Calculated properties

nickel monophosphide(010) surface (No. 61), slab thickness = 3.4 Å
functional: WC
work function φ: 5.2 eV

BaCo2As2 (I4/mmm), (101) surface, 11.1 Å film
functional: PBEsol
work function φ: 4.1 eV

CoC2N2S2 (C2/m), sheet, 1 layer
functional: LDA
work function φ: 4.8 eV

CsAgF₃(100) surface (No. 140), slab thickness = 9.5 Å
functional: PBEsol
work function φ: 6.2 eV

palladium(110) surface, slab thickness = 7.0 Å
functional: PBEsol
work function φ: 4.9 eV
observed: work function 5.2 eV (single crystal, (110) face, photoemission)

ordered Ba₀.₅Sr₀.₅Si₂(100) surface (No. 119), slab thickness = 9.0 Å
functional: PBEsol
work function φ: 3.0 eV

FeCo₂Pd(110) surface (No. 99), slab thickness = 5.6 Å
functional: PBE
work function φ: 4.7 eV

IrPtSi₂(100) surface (No. 31), slab thickness = 7.1 Å
functional: LDA
work function φ: 5.1 eV

ZrPI (P3m1), sheet, 3 layers
functional: AM05
remark: doubtful
work function φ: 6.2 eV

OsSbS(001) surface (No. 14), slab thickness = 5.8 Å
functional: PBEsol
work function φ: 4.7 eV

half-Heusler ScAuSn(110) surface, slab thickness = 11.5 Å
functional: PBE
work function φ: 4.1 eV

TaWC(112̄0) surface (No. 156), slab thickness = 7.7 Å
functional: PBE
work function φ: 3.6 eV

delta-Ni₂Al₃(0001) surface, slab thickness = 14.8 Å
functional: PBE
work function φ: 4.3 eV

YCl, sheet
functional: r2SCAN
work function φ: 4.6 eV

vanadium(IV) sulfide(100) surface (No. 136), slab thickness = 14.2 Å
functional: PBEsol
work function φ: 5.8 eV

rock-salt hafnium(III) nitride(001) surface, slab thickness = 6.8 Å
functional: PBEsol
work function φ: 2.3 eV
observed: HfN (Fm-3m): work function 3.7 eV